DFT results

Rh in Fm-3m, Ga migration by the vacancy mechanism, path: the lowest for long-range travel, on Rh's site, paired with a vacancy of Rh
functional: GGA-PBEsol
remark: this method missed its lab check
pressure derivative of the migration barrier, dE_m/dP: 2.1 Å³
minimum ∂Em/∂ε_biax over orientations, (111) plane, tensile strain positive: -76 meV/%
maximum ∂Em/∂ε_biax over orientations, (111) plane, tensile strain positive: -33 meV/%
lowest (signed) strain coefficient of the migration energy among orientations, under uniaxial tension along [100]: -112 meV/%
maximum strain derivative of the migration barrier over orientations, uniaxial stress along [100] (tensile strain positive): 33 meV/%

HfZrO4 in Pc, Ge migration by the interstitial mechanism, an ordered alloy, path: the lowest for long-range travel along one line, charge +4
functional: r²SCAN
remark: a rival form or path lies close; not checked against measurements
pressure derivative of the migration barrier, dE_m/dP: -3.3 Å³
biaxial strain sensitivity of the activation energy for migration, (001) plane, tension positive: 114 meV/%
change in migration barrier per unit tensile strain, uniaxial stress along [100]: 56 meV/%

monoclinic hafnium oxide, diffusion of the F_O-V_O complex, path: the lowest for long-range travel within one plane, charge +3
functional: HSE06
remark: the pair may not be bound; a rival form or path lies close; not checked against measurements
pressure derivative of the migration barrier, dE_m/dP: -2.2 Å³
biaxial strain sensitivity of the activation energy for migration, (001) plane, tension positive: 7 meV/%
change in migration barrier per unit tensile strain, uniaxial stress along [100]: 3 meV/%

silicon-I, B_i diffusion, path: the lowest for long-range travel, charge +1
functional: r²SCAN
remark: a rival form or path lies close; this method missed its lab check
pressure derivative of the migration barrier, dE_m/dP: 15.8 Å³
biaxial strain sensitivity of the activation energy for migration, (001) plane, tension positive: -121 meV/%
lowest (signed) strain coefficient of the migration energy among orientations, under uniaxial tension along [110]: -81 meV/%
maximum strain derivative of the migration barrier over orientations, uniaxial stress along [110] (tensile strain positive): -33 meV/%